DFT results

[DFT-PBEsol] Si5GeN8 in I-4, #82: E_form = -0.96 eV atom⁻¹
[DFT-PBE] α-SnS in Pnma: E_form = -0.46 eV atom⁻¹; vs experiment: formation enthalpy = -100 kJ/mol (298 K)